Computed values

one In-for-Sc substitution 2.6 Å deep in ScSi(010) with Sc termination, c < a < b setting; r2SCAN+rVV10 on rescaled rev-vdW-DF2 geometries (remark: the same calculation in rev-vdW-DF2 missed its lab check on pure metals; run without spin, though it may be magnetic); substitution energy of In for Sc (In referenced to gas-phase InH3 minus 3/2 H2, Sc to solid Sc): 0.92 eV; seg. energy (ref. like site at depth 4.8 Å, negative favors this site): 0.01 eV
(101)-oriented alpha-cristobalite SiO2 with a silanol number of 4.9 OH/nm2 (all single silanols), reaction O-AlMeCl* + N2O → O-AlCl(OMe)* + N2 (oxidant's insertion; following O-H* + AlMe2Cl → O-AlMeCl* + CH4; the grafted Al is bonded to one O and one OH of the surface), lateral cell size 1.63 nm²; r2SCAN+rVV10; change in outward dipole moment per cell from the pre-reaction to the post-reaction surface (any gaseous product removed): 0.12 e Å
Cu (Fm-3m), Co-Co pair (Co on Cu's site), 108-site supercell, 4.38 Å apart, on lattice sites 4.37 Å apart, sharing 2 host neighbours, parallel moments; RPBE on rescaled r2SCAN geometries (remark: the same calculation in r2SCAN missed its lab check on indium's pairs in Cu and Ag); binding energy of the complex (positive if association is favoured): -0.008 eV
isolated Au adatom on Rh(111) at an A step (square microfacet); RPBE (remark: the same calculation in r2SCAN+rVV10 missed its lab check on metal adatoms); step-foot adsorption energy, E_ads = E(slab+atom) − E(slab) − E(atom): -2.968 eV
silicon nitride Si-N scission by HF2⁻ with NH4⁺ (aqueous, cluster model Si(NH2)2F-NHSiH3), 3 additional explicit water molecules, 1 M preassociated etchant, associative pathway; LC-ωPBE-D3(BJ)/SMD//B3LYP-D4 (remark: this method missed its lab check); relative Gibbs energy of TS4 (hydrogen transfer, 25 °C, separated reactants taken as zero): -50.9 kJ mol⁻¹; free energy ΔG of the fourth reaction intermediate referenced to infinitely separated reactants (adduct, 25 °C): -71.2 kJ mol⁻¹; G(TS5) − G(separated reactants) for H transfer at 25 °C: -32.0 kJ mol⁻¹; free energy of intermediate 5 (adduct) at 25 °C with respect to the separated reactants: -60.7 kJ mol⁻¹; Gibbs energy of the sixth activated complex (Si-N cleavage) minus the summed Gibbs energies of the isolated reactants at 25 °C: -26.7 kJ mol⁻¹
the reaction Hf(NH)Cl2* → Hf(HCl)NCl* on Hf/N-terminated HfN(100); harmonic transition-state theory on optB88-vdW//rev-vdW-DF2 (remark: the same calculation in rev-vdW-DF2 missed its lab check on barriers); log10 k_fwd (s⁻¹) at 200 °C: -18.6; log10 k_fwd (s⁻¹) at 300 °C: -12.9; log10 k_fwd (s⁻¹) at 400 °C: -8.9; log₁₀ of the backward rate constant kb (s⁻¹) at 300 °C: 10.8
otherwise bare AlSb(110), reaction AsH2C(CH3)3(g) + CH3* → AsHC(CH3)3* + CH4(g) (exchange with a surface group; the molecule's H atom bonds to the surface group's C atom, and the rest of the molecule stays on the surface) at a surface Al atom, H* on an Sb next to the site, 1.61 nm² cell; ωB97M-V//r2SCAN+rVV10 (remark: not checked against measurements); energy barrier measured from the adsorbed state: 1.50 eV; transition state energy with respect to the isolated reactants: 0.18 eV; barrier for the back reaction of the adsorbed products: 1.28 eV
a Ge dangling bond (backed by two Ge and one O) near the interface of GeO2 on Ge(001), 0.9 Å into the Ge from interface 1, total charge 0, reaction: Ge-H + NH3 → Ge-NH2 + H2; r²SCAN (remark: one path at one site in one model; the bonds that change differ from those named; an end point may not be fully relaxed; may include a change elsewhere in the stack; the path dips below its start; not checked against measurements); reactant-state energy measured from the neutral passivated site and a gas-phase NH3 molecule at infinite separation: 0.47 eV
zinc-blende aluminum arsenide, Sn_Al, charge +1, atom: Al with 4 As at 2.45 to 2.47 Å, 4.1 Å from the defect; r²SCAN; ground-state partial charge on aluminum from Bader analysis: 1.99 e; Bader charge difference Δq of Al (defective minus pristine crystal): 0.00 e
TiN/Al0.67Sc0.33N/TiN stack in short circuit ((0001)-oriented wurtzite film, Ti-terminated (111) electrodes), 8 cation planes thick, ordered alloy with zigzag chains of the rarer cation, rock-salt TiN strained to fit the film, abrupt single-domain model, polarized from bottom to top, with one N vacancy in the layer of cation plane 7 from the bottom, one per 55 Å², neutral cell; LDA on r2SCAN+rVV10 geometries (remark: not checked against measurements; the electrode is strained by up to 5.6%); uncorrected vacancy formation energy referenced to N2 at 0 K: 4.37 eV
reaction Ni(dmap)2* → Ni(CH3N(CH3)CH2C(CH3)O)(dmap)* + H* on Al/Ni-terminated NiAl(110) precovered with 1.8 CH3CH(CH2)CH3 per nm², 1.64 nm² cell, dmap: 1-dimethylamino-2-propoxide; r2SCAN+rVV10//rev-vdW-DF2 (remark: the same calculation in rev-vdW-DF2 missed its lab check on clean surfaces' barriers; the barrier may be far too high, as the path may not begin at the reactant's lowest pose); activation barrier relative to the adsorbed reactant: 1.46 eV; transition-state destabilisation relative to the clean surface, both energies referenced to the gas (positive = less stable): 0.26 eV
gas-phase ion-pair formation e⁻ + SbMe2Ph → SbMePh⁺ + CH3⁻ + e⁻; r2SCAN-D4//ωB97X-D3(BJ) (remark: not checked against measurements); thermodynamic threshold energy at 0 K: 9.43 eV
H adsorbed as a single atom on Ru(0001) carrying 2.5 C5H4CH3 fragments/nm², lateral cell area: 1.59 nm²; r2SCAN+rVV10//rev-vdW-DF2 (remark: the same calculation in rev-vdW-DF2 missed its lab check on clean surfaces; the clean surface's cell may differ in width); change in adsorption energy relative to the clean surface (positive = weaker binding): 0.03 eV
non-defect Si–Si bond near the interface of Si(001) covered by Si4O5N2, d = 1.0 Å into Si from interface 1, site coordinated by 1 O and 3 Si atoms; HSE06 (remark: one site in one model); shortest distance across the site, Si-Si (charge state +2): 4.21 Å
chlorinated monoclinic HfO2(-111) surface holding 6.9 bridging and 2.3 terminal Cl per nm², surface Hf atom (bonded to 5 O and Cl, and to F of the adsorbate; 2.8 Å below the adsorbate-free surface's top heavy atom) beside reacted HF (split into F (on Hf) and H (on Cl)), adsorption density 0.76 nm⁻²; r2SCAN ΔSCF on r2SCAN+rVV10 geometries (remark: its lab check passed, but had no case like this; other products may be lower; less sure for a transition metal in a compound); hafnium 4f7/2 core-electron binding energy shift (ΔCEBE) from the same level in the substrate: 0.11 eV; initial-state contribution to the substrate-referenced hafnium 4f7/2 binding-energy shift: 0.02 eV; final-state term of ΔEB(Hf 4f7/2) relative to the substrate peak: 0.09 eV
Zn-substituted polar orthorhombic Hf0.5Zr0.5O2 with Zn on 3.12% of cation sites and 1.56% of the O sites vacant to compensate it, (001) thin film, in-plane biaxial strain 0%, one Zr16Hf15ZnO63 quasirandom supercell, homogeneous ferroelectric switching along the polar/spacer layer-exchange path; HSE06 on r2SCAN+rVV10 geometries (remark: not checked against measurements); transition-state energy for polarization switching, relative to the initial polar state: 49.2 meV per formula unit
amorphous In-Ga-Zn oxide (In:Ga:Zn = 2:1:3), O atom (bonded to 2 Ga and 1 Zn; 3.76 Å from the defect) at an O vacancy (charge 0; the missing O was bonded to 2 In and 2 Zn; nearest metals In at 1.6 Å, Zn at 1.8 Å, In at 2.3 Å, Zn at 2.5 Å and Zn at 3.4 Å); HSE06 on r2SCAN geometries (remark: such values missed their lab check; a learned potential made the glass); electric quadrupole coupling constant C_Q of the O-17 nucleus: -4.11 MHz
AlIr (Pm-3m, #221), vacancy-assisted Cd migration, replacing iridium, with an iridium-site vacancy as its partner; r²SCAN (remark: this method missed its lab check; the ideal crystal is unstable in this method; an upper bound); Q at fixed vacancy concentration: 4.78 eV
β-Si3N4(0001) with 6.0 NH2 and 6.0 NH per nm², reaction N-H* + Ga(NMe2)3 → N-Ga(NMe2)2* + HNMe2 (first ligand exchange), 1.50 nm² cell; rev-vdW-DF2//r2SCAN+rVV10 (remark: r2SCAN+rVV10 missed its lab check on barriers); reaction barrier with respect to the adsorbed initial state: 0.54 eV; ETS relative to the separated reactants: -0.45 eV; transition-state energy relative to the adsorbed products: 0.96 eV; overall barrier Eb (biggest climb from any state to a downstream state, up to and including desorption): 1.05 eV
otherwise clean Ge(001)-2×1, reaction NH2* → NH* + H* (decomposition of an adsorbed fragment; the group's H moves to a surface Ge atom that is three or more bonds from its site, and its N atom bonds to a surface Ge atom that is bonded to its site) at the two atoms of one dimer (Ge-NH2 and Ge-H), 2.56 nm² cell; transition-state theory on r2SCAN+rVV10 (remark: this method missed its lab check on barriers); log10 of the rate coefficient for crossing the barrier, in s⁻¹, at 300 °C: -3.8; log10 of the rate coefficient for crossing the barrier, in s⁻¹, at 400 °C: -1.5; log10 of the rate coefficient for crossing the barrier, in s⁻¹, at 500 °C: 0.3
monoclinic (P21/c) HfO2 with Sr on 6.25% of the cation sites and Nb on 12.5% of the cation sites, stress-free, one quasi-random Hf26Nb4Sr2O64 cell; HSE06 (remark: not checked against measurements); calculated electronic band gap (counting any defect levels): 4.6 eV
bare (111)-oriented aluminum surface, Cl atom (bonded to Al of the surface; one of 2 alike) of intact adsorbed Si2Cl6, adsorption density 0.91 nm⁻²; r2SCAN ΔSCF on r2SCAN+rVV10 geometries (remark: its lab check passed, but had no case like this; partly dissociated, with a bond stretched by over 18%; at best metastable, as a reacted form is lower); Cl 2p3/2 core-level binding energy relative to EF (calibrated against one experimental peak): 198.73 eV
extra Co atom in organosilicate glass (SiCOH), CH2 bridge fraction 25%, q = +1 e, Fermi level in mid-gap, arithmetic mean over the global-minimum sites of the cells; HSE06 on r2SCAN geometries (remark: not checked against measurements; the glass is a bond-switching model); solution energy with a gas-phase Co atom as reference: -1.24 eV
Si2N2O (Cmc21), Bi on Si's site, net spin 1 μB at charge -2 and 0 μB at charge -3, in a metastable form at charge -2; r²SCAN (remark: it has rearranged away from the named sites; one charge is never the lowest (negative U); the same atoms are lower as another defect; this method missed its lab check); triple acceptor level (2−/3−) above Ev: 4.66 eV; triple acceptor level (2−/3−) below Ec: 0.96 eV
protonolysis reaction Al(CH3O)F2(g) + CH3OH(g) → Al(CH3O)2F(g) + HF(g); collision-limit rate theory on PBE0-D3(BJ)//ωB97X-D3(BJ) (remark: the same calculation in ωB97M-V missed its lab check on rates; no saddle was found, and the real rate may be far lower; the pair may be trapped as a complex); upper bound on log10 k_HPL at 100 °C (k in cm³/molecule/s): -16.4; upper bound on log10 k_HPL at 200 °C (k in cm³/molecule/s): -15.1; upper bound on log10 k_HPL at 300 °C (k in cm³/molecule/s): -14.2; upper bound on log10 k_HPL at 400 °C (k in cm³/molecule/s): -13.6
a free-standing (011) film of 8 cation layers cut from polar orthorhombic (Pca21) ZrO2, polar axis c, with 1 × (O replaced by NH) on each face per 38 Å² cell; LDA on r2SCAN+rVV10 geometries (remark: not checked against measurements; includes the effect of the field from its faces' net charge; the bare film is only metastable; it may have no barrier to the lower form; only metastable); formation energy per NH replacing one O of the pristine slab, using NH3 and producing H2O (negative if favorable): 0.991 eV
initially bare ZrN(100), after adsorbing 1.2 F per nm², 0.84 nm² cell; rev-vdW-DF2//r2SCAN+rVV10; vacuum level relative to the Fermi level: 3.39 eV; shift in work function (ΔΦ) caused by the surface modification: 0.67 eV
palladium monosilicide (Pnma, #62), MnP-type, b < a < c, uniaxial tension along [001], all other stress components relaxed; PBEsol; tensile stress (true) at 15% extension: 11.6 GPa; tensile stress (true) at 17.5% extension: 11.4 GPa; tensile stress (true) at 20% extension: 9.73 GPa
adsorbate-free GaAs(110), etch step (*As)2(*AsBr)GaBr → the surface without it + GaBr(g) (GaBr leaving; once the site has reacted with 1 Br2), 1.35 nm² slab model; r2SCAN+rVV10 (remark: not checked against measurements; a spin crossing wasn't calculated; a structure isn't fully relaxed; it's only for a move to another site; the saddle may be that of another motion); ΔE‡: 2.47 eV; transition-state energy relative to the adsorbed products: 0.94 eV
gaseous SnCl3(OAc), name: (acetato)trichlorotin; binary-encounter-Bethe (BEB) theory on G0W0 levels//ωB97X-D3(BJ) (remark: this method missed its lab check); maximum total electron-impact ionization cross section: 20.5 Å²
alpha-Al2O3(0001) bearing 5.1 terminal OH/nm² and 5.1 bridging OH/nm², etch step *Al + *OH + HBr(g) → *Al-Br + H2O(g) (HBr turning OH into H2O), 1.37 nm² slab model; HSE06-D3(BJ)//r2SCAN+rVV10 (remark: not checked against measurements; a barrierless path may exist; a higher saddle may lie on the way; other bonds change too; the saddle covers only a later part of the step); activation energy relative to the start of the reaction path: 0.10 eV; barrier height relative to the separated reactants: -0.91 eV
V_As defect in the vicinity of the interface between HfO2 and the In-terminated (001) surface of InAs, IF 1, upper cation-terminated (001) InAs face against HfO2, depth 5.0 Å in InAs, NN: 4 In; HSE06 (remark: one site in one model; this method missed its lab check); isotropic 115In hyperfine parameter at the most spin-polarized atom in charge state +2: 2205.8 MHz